With r2SCAN + a Boltzmann size-effect model, we obtain for Ca$_2$Pt$_2$Cd (No. 71) ((011) surface orientation, in-plane transport direction orthogonal to [100], no grain boundaries, purely diffuse surface scattering) (remark: not checked against measurements; its bulk resistivity comes from a calculation that missed its lab check) a resistivity at 295 K for a film thickness of 5 nm of 32.4 μΩ·cm, a resistivity at 295 K for a film thickness of 10 nm of 23.1 μΩ·cm and a resistivity at 295 K for a film thickness of 20 nm of 17.9 μΩ·cm.

With r2SCAN + a Boltzmann size-effect model, we obtain for Pd2In (Pnma) ((011) top surface, current in that plane and perpendicular to [100], single crystal with fully diffuse surfaces) (remark: not checked against measurements; its bulk resistivity comes from a calculation that missed its lab check) a resistivity at 295 K for a film thickness of 5 nm of 21.4 μΩ·cm, a resistivity at 295 K for a film thickness of 10 nm of 14.8 μΩ·cm and a resistivity at 295 K for a film thickness of 20 nm of 11.2 μΩ·cm.

Calculations on CaNiIn$_4$ (No. 63) ((100) surface orientation, in-plane transport direction orthogonal to [001], no grain boundaries, purely diffuse surface scattering) with r2SCAN + a Boltzmann size-effect model (remark: not checked against measurements; its bulk resistivity comes from a calculation that missed its lab check) yield a resistivity at 295 K for a film thickness of 5 nm of 41.6 μΩ·cm, a resistivity at 295 K for a film thickness of 10 nm of 31.9 μΩ·cm and a resistivity at 295 K for a film thickness of 20 nm of 26.5 μΩ·cm.

Calculations on YCoSi2 (Cmcm) ((111) top surface, current in that plane and perpendicular to [10-1], single crystal with fully diffuse surfaces) with r2SCAN + a Boltzmann size-effect model (remark: not checked against measurements; its bulk resistivity comes from a calculation that missed its lab check) yield a resistivity at 295 K for a film thickness of 5 nm of 115 μΩ·cm, a resistivity at 295 K for a film thickness of 10 nm of 92.9 μΩ·cm and a resistivity at 295 K for a film thickness of 20 nm of 82.1 μΩ·cm.

Calculations on MoCo2B4 (Immm) ((101) top surface, current in that plane and perpendicular to [010], single crystal with fully diffuse surfaces) with r2SCAN + a Boltzmann size-effect model (remark: not checked against measurements; its bulk resistivity comes from a calculation that missed its lab check) yield a resistivity at 295 K for a film thickness of 5 nm of 37.5 μΩ·cm, a resistivity at 295 K for a film thickness of 10 nm of 27.0 μΩ·cm and a resistivity at 295 K for a film thickness of 20 nm of 21.1 μΩ·cm.

Calculations on LuCu$_2$ (No. 74) ((100) surface orientation, in-plane transport direction orthogonal to [010], no grain boundaries, purely diffuse surface scattering) with r2SCAN + a Boltzmann size-effect model (remark: not checked against measurements; its bulk resistivity comes from a calculation that missed its lab check) yield a resistivity at 295 K for a film thickness of 5 nm of 44.6 μΩ·cm, a resistivity at 295 K for a film thickness of 10 nm of 35.6 μΩ·cm and a resistivity at 295 K for a film thickness of 20 nm of 30.8 μΩ·cm.